Calculated properties

1. Mo Σ7 (321)[-111] symmetric tilt GB (bcc) containing Mg, substituting on the most compressed Mo site, one solute atom per 0.93 nm²: r2SCAN (remark: this method missed its lab check) E_seg relative to a substitutional site in bulk Mo (negative if bound) -0.12 eV
2. Re at the coincidence interface of Mo(110) with Al-terminated α-Al2O3(0001), substituting for Mo 1.7 Å from the interface plane, one solute atom per 0.77 nm², matched at 11:4 surface cells, rotated by 7.1°, Al2O3 strained by 2.4% and -3.9%: r2SCAN (remark: not checked against measurements; an idealized interface, with no sites tried inside the Al2O3; the cell's two interfaces act on each other across the thin layer) E_seg relative to a substitutional site in bulk Mo (negative if bound) -0.28 eV
3. Mn at the Mo/TiN coincidence phase boundary, (110) plane of Mo against the Ti-terminated (111) plane of TiN, one solute atom per 0.98 nm², matched at 14:13 surface cells, rotated by 0.8°, TiN strained by 0.2% and -2.7%: r2SCAN (remark: not checked against measurements; an idealized interface, with no sites tried inside the TiN) min E_seg vs. substitutional solute in bulk Mo (E_seg < 0: segregation favored) -0.09 eV
4. Si at the coincidence interface of Mo(110) with O-terminated α-quartz SiO2(0001), substituting on the most open Mo site, one solute atom per 1.19 nm², matched at 17:6 surface cells, rotated by 4.7°, SiO2 strained by -0.9% and -4.3%: r2SCAN (remark: not checked against measurements; an idealized interface, with no sites tried inside the SiO2; the partner has distorted) E_seg relative to a substitutional site in bulk Mo (negative if bound) 0.14 eV
5. Cl-decorated Mo(110)–bcc Ta(110) coincidence interface, one solute atom per 0.63 nm², matched at 9:8 surface cells, rotated by 19.5°, Ta strained by 1.1% and 1.1%: PBEsol (remark: not checked against measurements; an idealized interface, with no sites tried inside the Ta; an atom of the conductor has entered the other material) min E_seg vs. substitutional solute in bulk Mo (E_seg < 0: segregation favored) -1.65 eV